With DFT (LDA), we obtain for TaPbSe2 in P-6m2 (-3% uniaxial strain along [11-20]) a mean transverse strain of 0.574 %.
Calculations on GaAlN2 in P3m1 (-1% uniaxial strain along [0001]) with DFT-PBEsol yield a mean transverse strain of 0.208 %.
With DFT-PBE, we obtain for tetragonal BaCrSb2 in I4/mmm (ε_[001] = -1.5%, uniaxial) a mean transverse strain of 0.603 %.
Calculations on trigonal SeTeZn2 in P3m1 (ε_[0001] = -1.2%, uniaxial) with DFT (r2SCAN) yield a mean transverse strain of 0.263 %.
Calculations on trigonal AlGa3P4 in P3m1 (ε_[0001] = -1%, uniaxial) with DFT-PBEsol yield a mean transverse strain of 0.185 %.
With DFT-PBEsol, we obtain for tetragonal O6RuSr2Zr in P4/mmm (ε_[001] = -0.5%, uniaxial) a mean transverse strain of 0.118 %.
With DFT-PBE, we obtain for FePtNi2 in P-6m2 (+2.4% uniaxial strain along [1-100]) a mean transverse strain of -0.657 %.
Calculations on trigonal C8PbSi7 in P3m1 (ε_[0001] = -3%, uniaxial) with DFT-PBE yield a mean transverse strain of 0.372 %.
Calculations on hexagonal Ge6Mn6Sc in P6/mmm (ε_[1-100] = +3%, uniaxial) with DFT-PBE yield a mean transverse strain of -0.561 %.
With DFT-PBE, we obtain for trigonal CdMgS4Zn2 in P3m1 (ε_[0001] = -2%, uniaxial) a mean transverse strain of 0.576 %.
With DFT-PBE, we obtain for tetragonal Mg3O4Zn in P4/mmm (ε_[001] = -1.2%, uniaxial) a mean transverse strain of 0.360 %.
With PBE+D3(BJ), we obtain for Ga2TeSe in R3m (+1.5% uniaxial strain along [1-100]) a mean transverse strain of -0.379 %.
Calculations on rhombohedral CdPbSeTe in R3m (ε_[11-20] = +3%, uniaxial) with DFT (r2SCAN) yield a mean transverse strain of -0.975 %.
Calculations on tetragonal zirconium oxide (ε_[001] = -1%, uniaxial) with DFT-PBEsol yield a mean transverse strain of 0.114 %.
Calculations on tetragonal C2GeMn6Zn in P4/mmm (ε_[001] = +1.5%, uniaxial) with DFT (LDA) yield a mean transverse strain of -0.258 %.
With DFT-PBE, we obtain for tetragonal AlSn2 in I4/mmm (ε_[110] = -4.5%, uniaxial) a mean transverse strain of 2.486 %.